DFT results

BaCaMg4Au6 [I4/mmm] by mBEEF => E$_f$ -0.7 eV atom⁻¹
HfAuAg [No. 129], neutral Ag-on-Au antisite, pure-element reservoirs, 24-atom supercell by PBEsol => formation enthalpy 0.8 eV
HfZrTa2Nb2 [Cm] by OFR2 => calculated VBM–CBM gap 0.0 eV
ordered Sn₀.₅Ge₀.₅Te₀.₁₂₅S₀.₁₂₅Se₀.₇₅ [Pm] by SevenNet-l3i5 (machine-learned potential) => E$_f$ -0.3 eV atom⁻¹
(010)-oriented CoCu$_2$Al$_4$ surface [No. 8], 6.9 Å slab by HSE06 => work function φ 4.1 eV
FeCo3Ga2 [P4/mmm], Mn substituting for Fe, 1 in 4 by r²SCAN (remark: doubtful) => maximum local spin moment 3.446 μB
InBP2 [P3m1], Cd substituting for In (site 1 of 2), 1 in 8 by WC => N(E) within ~0.4 eV of E$_F$ 0.160 states/eV per atom
MgScCu2 [Fm-3m], Cd substituting for Mg, 1 in 8 by r2SCAN+D3(BJ) => N(E) within ~0.4 eV of E$_F$ 0.577 states/eV per atom
LiCd$_2$GaSe$_3$S [No. 8] by MACE-MPA-0 (machine-learned potential) => volume per atom 26 Å³ per atom
(001)-oriented CsC$_2$N$_5$ surface [No. 15], 15.0 Å slab by optB88-vdW (remark: doubtful: it includes the strain energy of another functional's geometry) => E$_{surf}$ 0.2 J m⁻²
(010)-oriented Pb$_4$Cd$_2$S$_3$Se$_3$ surface [No. 12], 18.5 Å slab by HSE06 => IP 4.7 eV
YCuSi [No. 129], Ga at the Si position, substitution level 1/8 by HSE06 => energy of substitution 0.5 eV
HfZrTiSnS8 [P2/m] by BEEF-vdW => E$_f$ -1.2 eV atom⁻¹
In$_2$Ga$_4$N$_5$As [No. 143], neutral In vacancy defect (4-fold site), 36-atom supercell by HSE12s (remark: doubtful) => calculated widest DOS gap near the Fermi level E$_F$ 0.832 eV
In$_5$Sn$_2$Bi$_4$ [No. 10], neutral Sn vacancy defect, 33-atom supercell by r²SCAN (remark: doubtful) => N(E) within ~0.4 eV of E$_F$ 0.459 states/eV per atom
CaPdAu [C2/m], neutral Au-on-Ca antisite, 36-atom cell, from the pure elements by r²SCAN => formation enthalpy 0.9 eV
Bi$_2$Sb$_2$STe$_5$ [No. 10], 2D slab, 1-layer by HSE06+D3 => CBM depth below vacuum 4.4 eV
HgVO$_3$ [No. 2] by LDA+U (remark: doubtful) => hole eff. mass (directional harmonic avg.) 0.671 m0
(100)-oriented BaMgS$_2$ surface [No. 62], 10.7 Å slab by HISS+SOC => calculated E$_g$^dir 2.815 eV
Hf$_4$Zr$_2$TiN$_7$ [No. 160] by PBEsol => elastic stiffness c33 441.7 GPa, elastic stiffness c44 206.3 GPa, Poisson's ratio from the Hill-averaged bulk and shear moduli 0.252
Mg5Zn2In [Fmmm] by TM => N(E) within ~0.4 eV of E$_F$ 0.393 states/eV per atom
(100)-oriented HfNi$_8$ surface [No. 139], 7.6 Å slab by HSE06 => calculated VBM–CBM gap 0.0 eV
Sc$_3$N$_2$ [No. 166], S at the N position, substitution level 1/14 by vdW-DF-cx (remark: doubtful: it includes the strain energy of another functional's geometry) => energy of substitution 1.3 eV
(100)-oriented RuNiCuAl$_2$ surface [No. 107], 5.9 Å slab by PBEsol => N(E) within ~0.2 eV of E$_F$ 0.783 states/eV per atom
double perovskite Ba₂CdWO₆, Li_Cd defect, 1/4 substitution by r²SCAN (remark: doubtful) => energy of substitution 0.4 eV
(001)-oriented ordered Ge$_{0.5}$Si$_{0.5}$O$_2$ surface [No. 14], 9.4 Å slab by r²SCAN => IP 7.5 eV
SrBiAs [No. 15], Ba at the Sr position, substitution level 1/10 by PBEsol => energy of substitution -0.1 eV
(110)-oriented Tl$_2$GeF$_6$ surface [No. 225], 12.0 Å slab by WC => IP 7.8 eV
Ba$_8$IrO$_2$ [No. 2], neutral C interstitial defect, 33-atom supercell by HISS => N(E) within ~0.4 eV of E$_F$ 0.718 states/eV per atom
Ag5SbS4 [Cmc21], Cd substituting for Sb, 1 in 4 by r²SCAN => energy of substitution 0.5 eV
LaCu$_2$InGe [No. 129] by PBEsol => elastic stiffness c33 134.9 GPa, elastic stiffness c44 59.41 GPa, Poisson's ratio from the Hill-averaged bulk and shear moduli 0.275, polycrystalline longitudinal sound velocity 4.544 km/s, transverse sound velocity v$_t$ of the polycrystalline aggregate 2.531 km/s, Debye temperature from elastic wave velocities 314.3 K
HfS₂Se₂Ta [C2/m], isolated sheet, 2-layer by r2SCAN+rVV10+SOC => cleavage energy E$_{cl}$ 0.4 J m⁻²